Computed values

HSE06 run on wurtzite gallium(III) nitride [P63mc, no. 186], substitutional Mn impurity at the Ga site adjacent to a substitutional Cd impurity at the Ga site, charge 0, spin 3/2, about Cs symmetry, nucleus: Ga with 4 N at 1.93 to 2.00 Å, 3.17 Å from the atom with the most spin (remark: the isotropic part lacks core polarization) finished: smallest-magnitude principal value of the ⁶⁹Ga hyperfine tensor = 16.4 MHz, intermediate-magnitude principal value of the ⁶⁹Ga hyperfine tensor = 16.6 MHz, ⁶⁹Ga principal hyperfine coupling constant (largest in magnitude) = 19.0 MHz
HSE06 run on β-Ga2O3 [C2/m], Be on Ga's site next to Sn on Ga's site, charge +1, spin 1/2, on the Ga site with 4 O at a mean 1.84 Å and the Ga site with 6 O at a mean 2.00 Å, about Cs symmetry, nucleus: Ga with 4 O at 1.83 to 1.88 Å, 4.39 Å from the atom with the most spin (remark: the isotropic part lacks core polarization) finished: smallest-magnitude principal value of the ⁶⁹Ga hyperfine tensor = -2.09 MHz, intermediate-magnitude principal value of the ⁶⁹Ga hyperfine tensor = -2.57 MHz, ⁶⁹Ga principal hyperfine coupling constant (largest in magnitude) = -2.80 MHz